PET-OMAD-S (machine-learned potential) predicts that Hf3WO8 (P-4m2) has a min. optical phonon freq. at Γ (imag. as negative) of 52.23 cm-1.

DFT (PBE) predicts that Zn₄SSe₂Te (P3m1, trigonal) has a Debye temperature derived from elastic moduli of 261.3 K.

DFT (PBE) predicts that K₃P (P6₃/mmc, hexagonal) (in the unit cell of K₃As) has a C44 of 4.12 GPa, a Voigt-Reuss-Hill Poisson ratio ν_VRH of 0.359, a speed of sound (longitudinal, polycrystalline) of 3.046 km/s, a shear sound speed (polycrystalline) of 1.430 km/s and a Debye temperature derived from elastic moduli of 141.7 K.

rSCAN gives RbO (P6̄2m, hexagonal) a calculated lowest direct band-gap energy E_dir of 2.363 eV.

PBE+D3(BJ) predicts that Ga2SeS (P63mc) (+1% uniaxial strain along [1-100]) has an average volume per atom of 23.1 Å3/atom.

DFT (r2SCAN) predicts that CdSnO₂ (P4/nmm, tetragonal) has a calculated Eg of 0.00 eV.

DFT (r2SCAN) gives half-Heusler ScNiSb a hole eff. mass (directional harmonic avg.) of 0.310 m_0, a G_VRH of 73.23 GPa, a polycrystalline Young's modulus (Hill) of 180.7 GPa, a C11 of 217.0 GPa and a C12 of 61.38 GPa.

DFT (PBEsol) predicts that Ag₅Ti₂F₁₃ (C2/m, monoclinic) (biaxial ε∥ = +1%, (001) plane) has an E_strain of 0.611 meV atom⁻¹ and a mean in-plane stress σ∥ (positive = tensile) of 0.769 GPa.

DFT (PBE) predicts that Re₂SSe₂Te (P3m1, trigonal) has a near-Fermi-level density of states (DOS, window half-width ≈ 0.2 eV) of 0.742 states/eV per atom.

rSCAN predicts that NbWIr6 (P-6m2) (-2% uniaxial strain along [0001]) has a calculated Eg of 0.00 eV.

WC gives KScTi₂O₆ (Amm2, orthorhombic) a calculated lowest direct band-gap energy E_dir of 2.971 eV.

revPBE+D3 gives RbLuSe₂ (R3̄m, rhombohedral) ([112̄0]–[11̄00] shear strain: +6.75%) (remark: without LO-TO splitting) an ω_max(Γ) of 181 cm-1.

DFT (PBEsol) gives BaPO3 (P21/c) (-1.5% uniaxial strain along [100]) a d_max from Ba to its first coordination shell of 3.002 Å and an average lateral strain of 0.501 %.

DFT (PBEsol) gives Fe₄Ni₃ (Immm, orthorhombic) (-3.6% (001) biaxial strain, out-of-plane dimension fixed) a net spin moment of 1.61 μB/atom.

DFT (PBEsol) predicts that FeB-type TiSi (biaxial ε∥ = +1.5%, (010) plane) has an average volume per atom of 14.8 Å3/atom.

DFT (r2SCAN) gives ordered Si₀.₅Ge₀.₅ (R3̄m, rhombohedral) a Debye temperature derived from elastic moduli of 474.2 K.

PET-MAD-S 1.6 (machine-learned potential) gives InAl7N8 (P4/mmm) (+1% biaxial strain in the (001) plane) an average volume per atom of 9.1 Å3/atom.

DFT-LDA gives Mg₂PtO₄ (Imma, orthorhombic) (-0.75% strain applied along the [001] axis) a hole eff. mass (directional harmonic avg.) of 1.534 m_0, an E_strain of 0.223 meV atom⁻¹ and a uniaxial stress (tension positive) of -0.734 GPa.

PET-MAD-S 1.6 (machine-learned potential) predicts that CuO (P4₂/mmc, tetragonal) (-1% strain applied along the [110] axis) has a min. optical phonon freq. at Γ (imag. as negative) of 170.2 cm-1.

DFT (PBEsol) gives CrN (Fm-3m) (on the lattice of NbN) a net spin moment of 1.42 μB/atom.

PBE+U predicts that K₂Ni₃Si₅O₁₄ (P1̄, triclinic) has a ΔEf of -2.59 eV/atom.

DFT (PBEsol) gives MoFeCu₂ (Pmmm, orthorhombic) an average volume per atom of 12.3 Å3/atom.

PET-MAD-S 1.6 (machine-learned potential) predicts that ordered W₀.₂₅Mo₀.₇₅N (P6̄m2, hexagonal) (remark: without LO-TO splitting) has an ω_max(Γ) of 610 cm-1.

DFT (PBE) gives TaNb₂C₃ (Immm, orthorhombic) a near-Fermi-level density of states (DOS, window half-width ≈ 0.2 eV) of 0.323 states/eV per atom.

MACE-MPA-0+D3(BJ) (machine-learned potential) predicts that orthorhombic perovskite KNbO₃ (starting from the Pm structure) has an energy difference ΔE with respect to the P4mm phase of -1.18 meV atom⁻¹.

DFT (r2SCAN) predicts that LiCdF₃ (Pm3̄m, cubic) has a G_VRH of 51.60 GPa, a polycrystalline Young's modulus (Hill) of 133.5 GPa, a C11 of 201.6 GPa, a C12 of 60.60 GPa and a C44 of 41.79 GPa.

DFT (PBE) gives a nanosheet of MoSeTe (under an in-plane biaxial strain of +3%) (remark: without LO-TO splitting) an ω_max(Γ) of 307 cm-1.

DFT (PBEsol) gives ordered In₁.₅Al₀.₅O₃ (Cm, monoclinic) (in the unit cell of Ga₃AlO₆) an average nearest-neighbor distance ⟨dNN⟩ of 1.930 Å and an In-site bond distance averaged over the first neighbor shell of 2.068 Å.

PBE+D3(BJ) gives Rb5PH2 (P4/mmm) a ΔEf of -0.13 eV/atom.

EAM (force field) gives Co6AgNi (P-6m2) an average volume per atom of 12.0 Å3/atom.

PBE0 predicts that BaPbTiSnO₆ (P4/nmm, tetragonal) (remark: doubtful: the step to a band edge, which was taken from another method's bands, may not hold here) has a calculated Eg of 5.04 eV.

DFT (PBE) predicts that MnFeCo₆ (P4/mmm, tetragonal) (-2.4% strain applied along the [110] axis) has a net spin moment of 0.68 μB/atom.